Calculated properties

Cu₂LiS₂Se₂V (#3) was studied in DFT-LDA, where its ΔEf equals -0.7 eV atom⁻¹.
LaSc₄ (#87) was studied in GGA-PBEsol, where its ΔEf equals 0.1 eV atom⁻¹.
AlIn₃Te₆ (#8) was studied in rVV10, where its ΔEf equals -0.3 eV atom⁻¹.
Within GGA-PBEsol, PdNi2Sn (P4/mmm) is found to have a ΔEf of -0.3 eV atom⁻¹.
CdZn3Se2Te2 (R3m) was studied in GGA-PBEsol, where its ΔEf equals -0.5 eV atom⁻¹.
Cd₃PbSe₄ (#47) was studied in r2SCAN+SOC, where its ΔEf equals -0.6 eV atom⁻¹.
Within HSE, AlAsGa₃N₂Sb (#25) is found to have a ΔEf of -0.1 eV atom⁻¹.
Within r²SCAN, Mg₂NiZn₃ (#166) is found to have a ΔEf of -0.2 eV atom⁻¹.
Within HSE, Mg₃Ni₂Rh (#123) is found to have a ΔEf of -0.3 eV atom⁻¹.
N₂S₂Ti₃Zr (#156) was studied in DFT-LDA, where its ΔEf equals -2.0 eV atom⁻¹.
AlGaIn₃Sb₅ (#8) was studied in PET-OMat-S+D3(BJ) (machine-learned potential), where its ΔEf equals 0.0 eV atom⁻¹.
AlCa₂GaO₁₀Sb₂ (#5) was studied in GGA-PBEsol, where its ΔEf equals -2.3 eV atom⁻¹.
Ca3Fe2CuO6 (C2/m) was studied in MS-B86bl (remark: doubtful: it includes the strain energy of another functional's geometry), where its ΔEf equals -1.9 eV atom⁻¹.
Within HSE, Ag2ZnPbTe4 (I-42m) is found to have a ΔEf of -0.3 eV atom⁻¹.
Within PET-MAD-S 1.6 (machine-learned potential), BaPb₃SSe₅Sr₂ (#1) is found to have a ΔEf of -1.5 eV atom⁻¹.
AlCd₄Zn₂ (#139) was studied in HSE (remark: doubtful: it includes the strain energy of another functional's geometry), where its ΔEf equals 0.2 eV atom⁻¹.
In₂PSb (#160) was studied in GGA-PBEsol, where its ΔEf equals -0.1 eV atom⁻¹.
C₂TaZr (#99) was studied in HSE (remark: doubtful: it includes the strain energy of another functional's geometry), where its ΔEf equals -0.9 eV atom⁻¹.
Within GGA-PBEsol, Pb₃SSeTe (#12) is found to have a ΔEf of -0.5 eV atom⁻¹.
VTaP2 (P-3m1) was studied in PET-OMat-S (machine-learned potential), where its ΔEf equals -0.8 eV atom⁻¹.
NaCdP (P63/mmc) was studied in GGA-PBEsol, where its ΔEf equals -0.3 eV atom⁻¹.
Within rMS-RPBEl, O₆SrW₂ (#12) (remark: doubtful: it includes the strain energy of another functional's geometry) is found to have a ΔEf of -2.1 eV atom⁻¹.
Within HSE, GaHf₂Zr₃ (#123) (remark: doubtful: it includes the strain energy of another functional's geometry) is found to have a ΔEf of -0.1 eV atom⁻¹.
Within RPA@r2SCAN, TiHfSSe3 (P3m1) is found to have a ΔEf of -1.4 eV atom⁻¹.
InB4NAs4 (R3m) was studied in DFT-LDA, where its ΔEf equals -0.1 eV atom⁻¹.
Pd₃Pt (#65) was studied in HSE (remark: doubtful: it includes the strain energy of another functional's geometry), where its ΔEf equals 0.0 eV atom⁻¹.
CuGeHf (#129) was studied in OFR2 (remark: doubtful: it includes the strain energy of another functional's geometry), where its ΔEf equals -0.5 eV atom⁻¹.
MnZnGa (P4/nmm) was studied in r2SCAN-L (remark: doubtful: it includes the strain energy of another functional's geometry), where its ΔEf equals -0.1 eV atom⁻¹.
GaNb (#65) was studied in WC, where its ΔEf equals -0.3 eV atom⁻¹.
Within r²SCAN, Hf₃N₄Zr (#47) is found to have a ΔEf of -1.9 eV atom⁻¹.
Se₃Te₃VZr₂ (#156) was studied in r2SCAN+rVV10, where its ΔEf equals -1.1 eV atom⁻¹.
AlHSnSr (#156) was studied in r²SCAN, where its ΔEf equals -0.5 eV atom⁻¹.